Simulation summary

HSE06 run on zincblende BP (space group F-43m), Pt_i (remark: a lower state may be missing; spin-orbit coupling matters here, and is left out; less sure for a partly filled d or f shell; this method missed its lab check) finished: (+1/0) charge transition level above the VBM = 0.38 eV, (+1/0) charge transition level below the CBM = 1.58 eV
HSE06-D3(BJ)//r²SCAN+rVV10 run on (111) surface of germanium with every outermost atom terminated by a single hydrogen atom, etch step (*Ge)SiBr3 + H2O(g) → *GeH + SiBr3(OH)(g) (H2O breaking the last Si-Ge back bond), cell area 1.25 nm² (remark: its k-points omit Γ, so the gap may be too wide) finished: E_LUMO − E_vac of the slab (after the step, any gaseous product desorbed) = -3.06 eV
r²SCAN+rVV10 run on isolated Ta adatom at a close-packed step edge of Rh(100) (remark: this method missed its lab check on metal adatoms; the program warned about an electronic state; the slab's magnetism may be an artefact) finished: adsorption energy at the step foot, relative to the free atom (negative = bound) = -9.497 eV
HSE06 on r²SCAN+rVV10 geometries run on Al,H-codoped polar orthorhombic HfO2 (Pca2₁) with Al on 3.12% of cation sites and H on 1.56% of anion sites, unstressed, one Hf31AlO63H SQS, +P to −P along the lowest unconstrained path located, 32 f.u. switched (remark: not checked against measurements) finished: ΔEsw (switching barrier) = 60.9 meV per formula unit
harmonic transition-state theory on RPBE//rev-vdW-DF2 run on the reaction (CH3)2NNH2* → N(CH3)2* + NH2* on Ru(0001) precovered with 9.8 O per nm², 1.02 nm² cell (remark: any barrier to entering the layer is left out; may be too fast, as any rise to the separated fragments isn't counted) finished: log10 of the reactive sticking coefficient at 300 °C, neglecting site blocking by the layer = -7.3
LAK with a full core hole on r²SCAN geometries run on amorphous gallium zinc oxide with an atomic Ga:Zn ratio of 5:1, O atom (neighbours Ga at 1.77 Å (which has 4 O), Ga at 1.79 Å (4 O); 2.09 Å from the defect) at an O vacancy (charge +2; the missing O was bonded to 3 Ga; nearest metals Ga at 1.6 Å, Ga at 2.2 Å, Ga at 2.6 Å, Ga at 3.3 Å and Ga at 3.4 Å), convolved with a 1 eV broadening function, energies calibrated on the observed peak of ZnO (remark: not checked against measurements; a learned potential made the glass; includes a lasting rearrangement of the glass) finished: X-ray absorption cross section at the single peak of the oxygen K edge = 1.19 Mb
HSE06-D3(BJ)//r²SCAN+rVV10 run on AlF3 (amorphous), ligand transfer F* + Sn(acac)2 → acac* + SnF(acac), which hands acac to a top Al atom (originally bonded to 5 F), 1.39 nm² supercell (remark: r2SCAN+rVV10 missed its lab check on barriers; a higher saddle may lie on the way; a lower path may exist; a more strongly bound state lies off this path; one site of one small amorphous model; the barrier may be largely the molecule's release from another site; the saddle may be that of another motion) finished: overall barrier including desorption (largest rise from any state to a later one) = 2.37 eV
r²SCAN+rVV10 run on (000-1) face of 4H-SiC with one H on each top C atom, after adsorbing 6.1 HCl units per nm², removal of one surface atom as SiCl4(g), 0.98 nm² supercell (remark: not checked against measurements; a rebuilt layer, which a real surface needn't reach; an upper bound; on the hexagonally stacked one of this polytype's two terraces) finished: energy of removal at the most favourable site found, using surface ligands where any are needed = 2.93 eV